* Al2MnI4Br4 (space group C2/m, No. 12): r2SCAN+U+rVV10 hull distance 9 meV atom⁻¹, calculated density 4.06 g cm⁻³, SOC-corrected formation energy -0.994 eV atom⁻¹
* NaTlSrCl6 (space group P-31c): r2SCAN with spin–orbit coupling valence-band spin splitting Δ_v 0.00 meV, valence-band spin-splitting constant 0.00 eV Å, conduction-electron spin splitting 0.00 meV, k-linear conduction-band spin-splitting coefficient 0.00 eV Å
* Sn6SbTe3S2 (space group C2/m, No. 12): r2SCAN+rVV10 unscreened Drude plasma frequency ħω_p 3.33 eV, smallest principal value of unscreened ħω_p 3.13 eV, lowest-energy plasmon 15.24 eV, localised surface plasmon Q factor (−ε_1/ε_2) for 633 nm light 0.11, solar-weighted absorptance of an optically thick sample 36 %, visible light transmittance of a 10 nm film 11 %
* Au8Ag3Cu2 (space group P2/m, No. 10): DFT (r2SCAN) ρλ product along the least favorable axis 14.9 ×10⁻¹⁶ Ω m²